Within r²SCAN, ScPdSn in P-62c is found to have a density of 7.70 g/cm3, a cohesive energy of 4.68 eV/atom and a density of states at the Fermi level of 0.32 per eV per atom.
Within r2SCAN+rVV10, Cu3VSe4 in P-43m is found to have a density of 5.47 g/cm3, an energy relative to competing phases of -103 meV/atom and a cohesive energy of 4.07 eV/atom.